At the r2SCAN+rVV10 level, NpPo (R-3m) shows a reflectance (450 nm) of 24 %, a reflectance (550 nm) of 30 %, a reflectance (633 nm) of 34 % and a reflectance (650 nm) of 34 %.

At the HSE06 level, NbSiO4 (I41/amd) shows a calculated band gap of 2.2 eV.

According to r2SCAN+rVV10, Sn5TeSe4 (C2/m) has an elastic constant (C46) of -18.7 GPa.

At the r2SCAN+rVV10 shifted to the HSE06 gap level, K2As2Se3S (P1) shows a refractive index at long wavelengths of 2.53, an electronic permittivity of 6.40, a refractive index at 589 nm of 2.93, a birefringence at long wavelengths of 0.887, a birefringence at 589 nm of 1.443 and an onset of direct absorption at 1 per μm of 2.36 eV.

At the r2SCAN+rVV10 level, C12H14Cl2N2Pd (P-1) shows a nearest neighbours (H–C) of 1.08 Å, a nearest neighbours (N–C) of 1.34 Å, a nearest neighbours (N–Pd) of 2.02 Å and a nearest neighbours (Pd–Cl) of 2.31 Å.

At the r2SCAN level, DyNi4Si (Cmmm) shows a reflectance (450 nm) of 54 %, a reflectance (550 nm) of 61 %, a reflectance (633 nm) of 63 % and a reflectance (650 nm) of 64 %.

At the r2SCAN level, AmKFr2F6 (Fm-3m) shows a mean Bader basin volume (Fr) of 41.5 Å³, a mean Bader basin volume (K) of 18.4 Å³, a mean Bader basin volume (Am) of 17.9 Å³ and a mean Bader basin volume (F) of 17.9 Å³.

According to r2SCAN, SrAl2O4 (C2) has a hole mass (at 16° from c) of 8.4 m_e, a hole mass (at 16° from the normal to the bc plane) of 11 m_e and a hole mass (along b) of 15 m_e.

At the r2SCAN + SOC level, C12H12O3S (P-1) shows a valence spin splitting of 0.00 meV, a valence spin splitting coefficient α of 0.00 eV Å, a conduction spin splitting of 0.00 meV and a conduction spin splitting coefficient α of 0.00 eV Å.

At the r2SCAN level, BiFeSe (Pbca) shows a volume of 23 Å³/atom.

At the r2SCAN level, Co6MnMo (Pmm2) shows an electrons per atom (filled shells, Mo 4d) of 5.5, a band centre from the Fermi level (filled shells, Mo 4d) of -3.12 eV, an electrons per atom (filled shells, Mn 3d) of 5.7, a band centre from the Fermi level (filled shells, Mn 3d) of -2.91 eV, an electrons per atom (filled shells, Co 3d) of 7.8 and a band centre from the Fermi level (filled shells, Co 3d) of -2.54 eV.

According to r2SCAN, Pt3Ni5 (P4/mmm) has a calculated band gap of 0.0 eV.

At the r2SCAN level, Rh2SbAs (Pmc2_1) shows a nearest neighbours (Rh–As) of 2.37 Å and a nearest neighbours (Rh–Sb) of 2.62 Å.

According to r2SCAN, IrNdSi (P2_13) has a nearest neighbours (Ir–Si) of 2.32 Å and a nearest neighbours (Nd–Ir) of 3.09 Å.

According to r2SCAN, Pd4Ba2Ge3As (P-4m2) has an electrons per atom (filled shells, Ba 5p) of 6.0, a band centre from the Fermi level (filled shells, Ba 5p) of -13.28 eV, an electrons per atom (filled shells, Pd 4d) of 9.3, a band centre from the Fermi level (filled shells, Pd 4d) of -3.32 eV, an electrons per atom (filled shells, Ge 4s) of 1.6 and a band centre from the Fermi level (filled shells, Ge 4s) of -8.48 eV.

At the r2SCAN+U shifted to the HSE06 gap level, V4Sr4O11 (Pm) shows a refractive index at 589 nm (at 45° from a) of 2.49, a refractive index at 589 nm (at 44° from c) of 3.40 and a refractive index at 589 nm (along b) of 5.12.

At the r2SCAN+rVV10 level, the 119Sn Mössbauer spectrum of SnZrS4 (Pmn2_1) shows an isomer shift against CaSnO3 or SnO2 (Sn) of 1.09 mm/s, a quadrupole splitting (Sn) of -0.44 mm/s, a field gradient Vzz (Sn) of 5.28 ×10²¹ V/m² and a field gradient's asymmetry (Sn) of 0.16.

According to r2SCAN, MoTa4C4 (I4/m) has an interband ε2 (0.5 eV) of 62, an interband ε2 (0.75 eV) of 54, an interband ε2 (1 eV) of 37, an interband ε2 (1.25 eV) of 27, an interband ε2 (1.5 eV) of 28 and an interband ε2 (2 eV) of 23.

At the r2SCAN level, TaLiO3 (P4mm) shows a shear modulus of 77.3 GPa, a Young's modulus of 199 GPa, a Poisson ratio of 0.29, a density of 6.35 g/cm³, a hydrostatic bulk modulus of 154 GPa and a universal anisotropy index of 1.1. In experiments on TaLiO3 (R3c), the Young's modulus is 200 GPa (approximate value). In experiments on TaLiO3 (trigonal, R3c), the shear modulus is 92.02 GPa (298 K, Hill average of measured adiabatic single-crystal elastic constants), the Poisson's ratio is 0.207 (298 K, Hill average of single-crystal elastic constants), the density is 7.454 g/cm³ (298 K, X-ray density) and the bulk modulus is 126.36 GPa (298 K, adiabatic, Hill average of single-crystal elastic constants).

At the r2SCAN level, Al3GdPb2O8 (Pn-3m) shows a mean Bader basin volume (Pb) of 25.2 Å³, a mean Bader basin volume (Gd) of 14.8 Å³, a mean Bader basin volume (Al) of 3.5 Å³ and a mean Bader basin volume (O) of 17.2 Å³.

According to r2SCAN, Ga3CuCa4 (Pmm2) has a formation energy of -0.4 eV/atom.

At the r2SCAN level, Bi2LaO4Te (P4/mmm) shows an electrons per atom (filled shells, Te 5p) of 4.4 and a band centre from the Fermi level (filled shells, Te 5p) of -1.23 eV.

At the r2SCAN level, Ir2Ba2Ge2B (C2/m) shows a quadrupole coupling size (Ge) of 42.5 MHz, a highest NQR line (Ge) of 7.04 MHz, a field gradient Vzz (B) of -2.75 ×10²¹ V/m², a field gradient's asymmetry (B) of 0.11, a quadrupole coupling size (B) of 2.70 MHz and a highest NQR line (B) of 1.35 MHz.

At the r2SCAN level, SrLa2Co (R-3m) shows a mean Bader charge (Sr) of 0.20 e, a mean Bader charge (La) of 0.67 e and a mean Bader charge (Co) of -1.54 e.